| crystal | space group | system | functional | remark | ΔEf [eV] |
|---|---|---|---|---|---|
| Fe1 S6 Ti3 | P-31c | V_Ti[0] (site 2 of 2), 40-atom host supercell, chemical potentials taken from the elemental phases | r²SCAN+rVV10 | doubtful: it includes the strain energy of another functional's geometry | 4.40 |
| Al5 In1 N3 P3 | P3m1 | V_P[0] (next to 1 Al and 3 In), 48-atom host supercell, chemical potentials taken from the elemental phases | MACE-MPA-0 (machine-learned potential) | - | -1.41 |
| P3 S1 Sc8 Te3 | R-3m | S_i[0], 30-atom host supercell, chemical potentials taken from the elemental phases | rev-vdW-DF2 | doubtful: it includes the strain energy of another functional's geometry | -4.76 |
| ScSe (scandium monoselenide) | P63/mmc | V_Se[0] (site 1 of 2), 32-atom supercell, Sc-rich conditions | r2SCAN | - | 0.67 |
| As1 B4 P3 | P3m1 | P_B[0] (site 1 of 4), 32-atom host supercell, chemical potentials taken from the elemental phases | PBEsol | doubtful | 2.96 |
| Al3 As8 B4 In1 | Cm | As_B[0] (site 2 of 4), 48-atom host supercell, chemical potentials taken from the elemental phases | HSE06 | doubtful: it includes the strain energy of another functional's geometry | 0.73 |
| Nb6 Pt1 V1 | I4/mmm | Vac_V[0], 32-atom host supercell, chemical potentials taken from the elemental phases | PBEsol | - | 1.97 |
| As2 Ba2 Ca2 O1 | I4/mmm | V_As[0], 35-atom host supercell, chemical potentials taken from the elemental phases | r2SCAN | - | 4.36 |
| Al1 As2 Ga4 Sb3 | Cm | V_Ga[0] (next to 1 As and 3 Sb), 30-atom host supercell, chemical potentials taken from the elemental phases | PBEsol | - | 2.14 |
| SnGe6Si9 | Pm | neutral H interstitial, 32-atom cell, from the pure elements | r2SCAN | - | 1.63 |
| Al3 Ga7 | P-1 | V_Ga[0] (site 1 of 4), 30-atom supercell, Ga-rich conditions | PBEsol | - | 0.22 |
| UV2O6 | P-31m | neutral O vacancy, 27-atom cell, from the pure elements | PBEsol | - | 5.06 |